DFT results

the Ba₀.₅Ca₀.₅HfO₃/KNbO₃ heterojunction, strained to Ba₀.₅Ca₀.₅HfO₃ (001) was studied in a dielectric-dependent hybrid + spin-orbit coupling (remark: this method failed a lab check: barrier for electrons), where its electron barrier from the first layer into the second equals -2.65 eV.

Within HSE06 + spin-orbit coupling, In0.4375Ga0.5625As/InAs0.25P0.75 on In0.375Al0.625As(001) is found to have an electron barrier from the first layer into the second of 0.153 eV, a hole barrier from the first layer into the second of 0.235 eV, a theoretical first layer's gap of 0.719 eV and a theoretical second layer's gap of 1.11 eV.

Within HSE06 + spin-orbit coupling, the InGaAs (81.25% In)/AlAsSb (75% Sb) heterojunction, strained to InP (001) is found to have an electron barrier from the first layer into the second of 0.993 eV, a hole barrier from the first layer into the second of -0.151 eV, a theoretical first layer's gap of 0.421 eV and a theoretical second layer's gap of 1.26 eV.

the HgZnTe (68.75% Hg)/Zn₀.₁₂₅Cd₀.₁₂₅Mg₀.₇₅S₀.₁₂₅Te₀.₈₇₅ heterojunction, strained to CdTe (001) was studied in HSE06 + spin-orbit coupling, where its electron barrier from the first layer into the second equals 1.29 eV, its hole barrier from the first layer into the second equals 0.789 eV, its theoretical first layer's gap equals 0.176 eV and its theoretical second layer's gap equals 2.26 eV.

Within HSE06 + spin-orbit coupling, the GaPSb (62.5% Sb)/InP heterojunction, strained to GaP₀.₃₇₅Sb₀.₆₂₅ (110) is found to have an electron barrier from the first layer into the second of -0.412 eV and a theoretical second layer's gap of 1.40 eV.

Within HSE06 + spin-orbit coupling, the InGaAs (37.5% In)/InGaP (43.75% In) heterojunction, strained to In₀.₃₇₅Ga₀.₆₂₅As (001) is found to have an electron barrier from the first layer into the second of 0.515 eV, a hole barrier from the first layer into the second of 0.290 eV, a theoretical first layer's gap of 0.743 eV and a theoretical second layer's gap of 1.55 eV.

Within HSE06 + spin-orbit coupling, the In₀.₂₅Al₀.₇₅As₀.₃₁₂₅Sb₀.₆₈₇₅/In₀.₃₁₂₅Al₀.₆₈₇₅As₀.₃₇₅Sb₀.₆₂₅ heterojunction, strained to InP (001) is found to have an electron barrier from the first layer into the second of 0.0293 eV, a theoretical first layer's gap of 1.18 eV and a theoretical second layer's gap of 1.17 eV.

Within HSE06 + spin-orbit coupling, the In₀.₆₈₇₅Ga₀.₃₁₂₅As₀.₇₅P₀.₂₅/InAlAs (31.25% In) heterojunction, strained to InP (001) is found to have an electron barrier from the first layer into the second of 0.777 eV, a hole barrier from the first layer into the second of 0.209 eV, a theoretical first layer's gap of 0.723 eV and a theoretical second layer's gap of 1.71 eV.

the ZnCdTe (56.25% Zn)/Zn₀.₅₆₂₅Cd₀.₃₁₂₅Mg₀.₁₂₅Te heterojunction, strained to Zn₀.₆₂₅Cd₀.₃₇₅Te (001) was studied in HSE06 + spin-orbit coupling, where its electron barrier from the first layer into the second equals 0.0921 eV, its hole barrier from the first layer into the second equals 0.0930 eV, its theoretical first layer's gap equals 1.59 eV and its theoretical second layer's gap equals 1.77 eV.

the In₀.₈₁₂₅Al₀.₁₂₅Ga₀.₀₆₂₅As/InAlAs (62.5% In) heterojunction, strained to In₀.₈₇₅Al₀.₁₂₅As (001) was studied in HSE06 + spin-orbit coupling, where its electron barrier from the first layer into the second equals 0.316 eV, its hole barrier from the first layer into the second equals 0.0721 eV, its theoretical first layer's gap equals 0.559 eV and its theoretical second layer's gap equals 0.947 eV.

Within a dielectric-dependent hybrid + spin-orbit coupling, AgNbO3/NaSbO3 on SrTiO3(001) (remark: this method failed a lab check: barrier for electrons) is found to have an electron barrier from the first layer into the second of -0.431 eV.

In0.125Ga0.875N/GaN on In0.375Al0.625N(0001) was studied in HSE06 + spin-orbit coupling, where its electron barrier from the first layer into the second equals 0.260 eV, its theoretical first layer's gap equals 2.60 eV and its theoretical second layer's gap equals 2.85 eV.